DFT results

[DFT-PBE] orthorhombic germanium diselenide (GeSe2) [Fdd2], (100) surface plane, 6.9 Å thick film: conduction band minimum below the vacuum level = 4.22 eV
[DFT-PBEsol] Ti3Ni3O8 [R-3m]: mass density = 5.169 g/cm³, ⟨dNN⟩ = 1.954 Å, length of lattice vector a = 5.997 Å, cell length c = 13.85 Å, mean Ti–neighbor distance (6 nearest neighbors) = 1.991 Å